Calculated properties

| crystal | symmetry | case | functional | remark | result |
|---|---|---|---|---|---|
| LiTaO3 | R3c | LiNbO3-type structure, in biaxial tension in (0001), equal strains in the plane, free along its normal | r2SCAN meta-GGA | the structure may change to another form before the highest stress; past the first instability in r2SCAN | relative volume change at 10.5% biaxial strain 18.8 %; relative volume change at 11% biaxial strain 20.0 %; relative volume change at 11.5% biaxial strain 21.3 %; relative volume change at 12% biaxial strain 22.5 %; relative volume change at 12.2% biaxial strain 22.8 %; relative volume change at 12.5% biaxial strain 23.1 % |
| protolytic elimination of CH$_4$ from Ta(CH$_3$)$_2$(OH)Cl$_2$ + H$_2$O to form Ta(CH$_3$)(OH)$_2$Cl$_2$ in the gas phase | - | - | ωB97M-V//ωB97X-D3(BJ) | this method missed its lab check on transition metals' reaction enthalpies | heat of reaction ΔH at 298 K -147.1 kJ mol⁻¹; molar Gibbs energy change on reaction at 100 °C and a pressure of 1 bar -140.8 kJ mol⁻¹; molar Gibbs energy change on reaction at 200 °C and a pressure of 1 bar -139.1 kJ mol⁻¹; molar Gibbs energy change on reaction at 300 °C and a pressure of 1 bar -137.5 kJ mol⁻¹; molar Gibbs energy change on reaction at 400 °C and a pressure of 1 bar -135.7 kJ mol⁻¹ |